{"formula": "α-Al2O3", "sg": "No. 167", "case": "(La_Al–V_O) defect complex, spin state with total moment 0 μB for defect charge 0 and 1 μB for defect charge -1", "xc": "HISS", "mass-weighted displacement ΔQ between the charge states (0/-1) [amu^½ Å]": 2.35, "largest displacement of an atom between the charge states (0/-1) [Å]": 0.16}
{"formula": "gallium nitride GaN", "case": "(Cd_Ga–Cd_Ga) defect complex, spin state with total moment 3 μB for defect charge +1 and 2 μB for defect charge 0", "xc": "DD-r²SCAN", "remark": "the spin is unsure", "mass-weighted displacement ΔQ between the charge states (+1/0) [amu^½ Å]": 1.40, "largest displacement of an atom between the charge states (+1/0) [Å]": 0.07}
{"formula": "substitutional Ge on an Ga site near the amorphous Al2O3/amorphous InGa3Zn2O8 interface", "case": "interface 1, depth 0.6 Å into a-InGa3Zn2O8, 4 oxygen neighbors", "xc": "HSE06 hybrid DFT", "remark": "one site in one model; one charge is only metastable; the glass itself may hold the carrier; this method missed its lab check; includes rebonding", "mass-weighted displacement ΔQ between the charge states (+1/-1) [amu^½ Å]": 12.9}
{"formula": "hafnium zirconium oxide HfZrO4", "sg": "No. 7", "case": "point defect C_O, on the O sublattice with 2 Hf and 2 Zr neighbours, average bond length 2.19 Å, total magnetization 1 μB for q = +5 and 0 μB for q = +4", "xc": "r2SCAN meta-GGA", "remark": "it has rearranged away from the named sites; one charge is never the lowest (negative U); an unsure charge correction; a lower structure may be missing", "mass-weighted displacement ΔQ between the charge states (+5/+4) [amu^½ Å]": 2.39, "largest displacement of an atom between the charge states (+5/+4) [Å]": 0.22}
{"formula": "H interstitial near the Al2O3/In0.5Ga0.5As(110) interface", "case": "0.1 Å into the amorphous Al2O3 from interface 2, the lower (110) face of In0.5Ga0.5As against Al2O3, bonded to 1 As at charge +1, bonded to 1 As at charge -1", "xc": "HSE06 hybrid DFT", "remark": "one site in one model; one charge is only metastable; not converged with the cell's size; this method missed its lab check; includes rebonding", "mass-weighted displacement ΔQ between the charge states (0/-1) [amu^½ Å]": 18.8}
{"formula": "aluminum nitride AlN", "case": "point defect Mn_Al, spin state with total moment 4 μB for defect charge 0 and 5 μB for defect charge -1", "xc": "HSE06 hybrid DFT", "mass-weighted displacement ΔQ between the charge states (0/-1) [amu^½ Å]": 1.20, "largest displacement of an atom between the charge states (0/-1) [Å]": 0.20}
{"formula": "beta-Si3N4", "case": "(P_Si–V_N) defect complex, at the N site with 3 Si neighbors (average distance 1.74 Å), spin moment 0 μB in the -2 charge state and 1 μB in the -3 charge state", "xc": "HISS", "remark": "it has rearranged away from the named sites", "mass-weighted displacement ΔQ between the charge states (-2/-3) [amu^½ Å]": 4.34, "largest displacement of an atom between the charge states (-2/-3) [Å]": 0.56}
{"formula": "Si", "case": "(Au_Si–Mn_i) defect complex, spin state with total moment 3 μB for defect charge +1 and 4 μB for defect charge 0", "xc": "HISS", "remark": "may be a broken-symmetry spin state", "mass-weighted displacement ΔQ between the charge states (+1/0) [amu^½ Å]": 1.53, "largest displacement of an atom between the charge states (+1/0) [Å]": 0.08}
{"formula": "sinoite (Si2N2O)", "case": "point defect B_Si, spin state with total moment 2 μB for defect charge +1 and 1 μB for defect charge 0", "xc": "HSE06 hybrid DFT", "mass-weighted displacement ΔQ between the charge states (+1/0) [amu^½ Å]": 1.15, "largest displacement of an atom between the charge states (+1/0) [Å]": 0.11}
{"formula": "BN", "sg": "No. 216", "case": "point defect Cr_B, spin state with total moment 4 μB for defect charge -1 and 5 μB for defect charge -2", "xc": "DD-r²SCAN", "mass-weighted displacement ΔQ between the charge states (-1/-2) [amu^½ Å]": 0.47, "largest displacement of an atom between the charge states (-1/-2) [Å]": 0.07}
{"formula": "indium gallium zinc oxide InGaZnO4", "sg": "No. 10", "case": "(Li_Zn–Li_Zn) defect complex, ordered cation arrangement, net magnetization 1 μB (q = +1), 0 μB (q = 0)", "xc": "DD-r²SCAN", "mass-weighted displacement ΔQ between the charge states (+1/0) [amu^½ Å]": 4.31, "largest displacement of an atom between the charge states (+1/0) [Å]": 0.30}
{"formula": "fluorite CaF2", "case": "point defect V_Ca, spin state with total moment 1 μB for defect charge +1 and 0 μB for defect charge 0", "xc": "HISS", "mass-weighted displacement ΔQ between the charge states (+1/0) [amu^½ Å]": 4.99, "largest displacement of an atom between the charge states (+1/0) [Å]": 0.86}